Q: What does GGA-PBEsol give for LaCoH6 (R-3m)?
A: The calculated smallest direct gap is 1.705 eV.

Q: What does DD-RSH-CAM give for HfTi2GeO8 (Cmmm) (lattice parameters set to HfSn2GeO8 values)?
A: The calculated smallest direct gap is 4.094 eV.

Q: What does GW (G0W0@PBEsol) give for K4SSe (P4/mmm)?
A: The calculated smallest direct gap is 3.712 eV.

Q: What does HSE06 give for Na2Pd3Se4 (Fmmm)?
A: The calculated smallest direct gap is 1.282 eV.

Q: What does HSE06 give for InGaPAs (Pmm2) (uniaxial strain ε = -2.4% along [001])?
A: The calculated smallest direct gap is 1.208 eV.

Q: What does HSE06 give for ordered Sn0.5Si0.5O2 (I-4) (-3.6% axial strain along [100] at fixed cross-section)?
A: The calculated smallest direct gap is 5.471 eV and the energy relative to the unstrained cell is 4.507 meV/atom.

Task: estimate the DD-RSH-CAM result for TiSi3C4 (P3m1).
Answer: calculated smallest direct gap 2.216 eV

Task: estimate the PBE0-1/3 result for CsO3Cl (P2_1/m).
Answer: calculated smallest direct gap 9.024 eV

Task: estimate the HSE06 result for TlCdAsCl6 (P312) (lattice parameters set to TlCdSbCl6 values).
Answer: calculated smallest direct gap 4.027 eV

Task: estimate the mBJ result for Cs2SrSn2Se2S2 (C2/m).
Answer: calculated smallest direct gap 1.648 eV

Q: What does HSE06 give for aluminium arsenate (Cmmm)?
A: The calculated smallest direct gap is 3.526 eV and the hole mass (harmonic mean over directions) is 1.250 m_e.

Task: estimate the mTASK result for Ge3P4 (P-43m).
Answer: calculated smallest direct gap 0.796 eV